Calculated properties

We ran r2SCAN with HSE06 band edges on interstitial P in Pb2ZrTiO6 (R3m) (in the growth that favours it most, with chemical potentials relative to the elements of -3.52 eV for P) (remark: a lower state may be missing; an unsure finite-size correction; not checked against measurements) and found that its formation energy (charge +5, Fermi level at VBM) is -5.33 eV and its defect formation energy at mid-gap is 4.36 eV.
We ran r2SCAN with HSE06 band edges on P on Si's site in β-MoSi2 (P6222) (in the growth that favours it most, with chemical potentials relative to the elements of -0.27 eV for P and -0.09 eV for Si) (remark: an unsure finite-size correction; not checked against measurements) and found that its formation energy (charge +1, Fermi level at VBM) is 0.85 eV and its defect formation energy at mid-gap is 1.12 eV.
When interstitial Zn in 2H-MoS2 (P63/mmc) (in the growth that favours it most, with chemical potentials relative to the elements of -0.46 eV for Zn) is calculated with r2SCAN+rVV10 with HSE06 band edges (remark: a lower state may be missing; not checked against measurements), the formation energy (charge +2, Fermi level at VBM) is 0.54 eV, the formation energy (charge +1, Fermi level at VBM) is 1.08 eV, the formation energy (charge 0, Fermi level at VBM) is 1.94 eV and the defect formation energy at mid-gap is 1.82 eV.
We ran r2SCAN with HSE06 band edges on W incorporated on the Zr sublattice in HfZrO$_{4}$ (P-1, no. 2) (ordered phase of the alloy, optimal growth conditions for incorporation, chemical potentials of 0 eV (W) and -4.94 eV (Zr) relative to their elemental references) (remark: not checked against measurements) and found that its formation energy (charge +2, Fermi level at VBM) is -5.37 eV, its formation energy (charge +1, Fermi level at VBM) is -2.52 eV, its formation energy (charge 0, Fermi level at VBM) is 0.88 eV, its formation energy (charge -1, Fermi level at VBM) is 5.88 eV, its formation energy (charge -2, Fermi level at VBM) is 11.18 eV and its defect formation energy at mid-gap is 0.01 eV.
When Zn on Ga's site in wurtzite GaN (P63mc) (in the growth that favours it most, with chemical potentials relative to the elements of 0 eV for Zn and -0.27 eV for Ga) is calculated with r2SCAN with HSE06 band edges + a polaron self-interaction correction (remark: not checked against measurements), the formation energy (charge 0, Fermi level at VBM) is 2.57 eV.
We ran r2SCAN with HSE06 band edges on the Co interstitial in bromellite (BeO) (optimal growth conditions for doping, Co at 0 eV on a chemical-potential scale where the pure element is 0) (remark: a lower state may be missing; an unsure finite-size correction; not checked against measurements) and found that its formation energy (charge +3, Fermi level at VBM) is -1.81 eV and its formation energy (charge -3, Fermi level at VBM) is 34.63 eV.
We ran r2SCAN with HSE06 band edges on Sc incorporated on the Ca sublattice in fluorite CaF$_{2}$ (at the chemical-potential limit giving the lowest formation energy, Δμ(Sc) = 0 eV, Δμ(Ca) = -1.35 eV (elemental references)) (remark: not checked against measurements) and found that its formation energy (charge +1, Fermi level at VBM) is -6.81 eV, its formation energy (charge 0, Fermi level at VBM) is 0.79 eV, its formation energy (charge -1, Fermi level at VBM) is 10.18 eV, its formation energy (charge -2, Fermi level at VBM) is 19.18 eV and its defect formation energy at mid-gap is -2.09 eV.
When Mn incorporated on the Zr sublattice in ZrO$_{2}$ (P4$_{2}$/nmc, no. 137) (at the chemical-potential limit giving the lowest formation energy, Δμ(Mn) = -2.88 eV, Δμ(Zr) = -7.84 eV (elemental references)) is calculated with r2SCAN with HSE06 band edges (remark: the defect may not keep this charge in a larger cell; not checked against measurements), the formation energy (charge -3, Fermi level at VBM) is 12.94 eV.